Calculated properties

GaAlYLa [#119] by LDA (VWN) (remark: doubtful: it includes the strain energy of another functional's geometry) → energy relative to the composition-weighted average of LaYAl₂ and LaYGa₂ in their Fm3̄m forms 10.98 meV atom⁻¹
B-vanadium pentoxide, Pt_V, with 8.33% platinum by HSE06 (remark: doubtful) → theoretical largest energy gap near the Fermi level 1.443 eV; vs experiment: undoped V2O5 (orthorhombic, Pmmn): optical gap 2.2 eV (single crystal, optical absorption edge)
Ga₅Ba₃ [#194], Y_Ba (18-fold site), substitution level 1/12 by PBEsol → energy of substitution 1.15 eV
Sr2AgCuO4 [P4/mmm] by LDA → formation energy -2.08 eV/atom
Ni₂PdCo [#8], Co_Pd⁰, 36-atom supercell by r²SCAN → DOS within ~0.4 eV of E_F 1.038 states/eV per atom, degree of spin polarisation around E_F -69.40 %, highest spin moment of any atom 2.137 Bohr magnetons
AgCu2Al [P4mm] by LDA → DOS within ~0.4 eV of E_F 0.262 states/eV per atom
NiCoMnSe₃ [#11], free-standing 2D crystal, number of layers: 2 by rVV10 (remark: doubtful) → work function 4.87 eV
RbNaPb2As2 [Cm] by PET-MAD-S 1.6 (machine-learned potential) → mean atomic volume 31.8 A^3/atom
AlFe₃Hf₂ [#194] by PBEsol → lattice parameter along the a axis 4.950 angstrom, lattice parameter c 7.954 angstrom
Ba3MnSn2O9 [P-3m1], Pb substituting for Sn, 1 in 4 by PBEsol → energy of substitution 2.79 eV
PdZr₂Sb₃ [#115], Ti_Zr, with 12.5% titanium by LDA → DOS within ~0.4 eV of E_F 0.566 states/eV per atom
GaBiSe₃ (010) [#11], t_film = 15.6 Å by EV93 (remark: doubtful: the cells may differ in a second way, such as a distortion that only some of them made, so their differences needn't come from the stated change) → CBM depth below vacuum 3.68 eV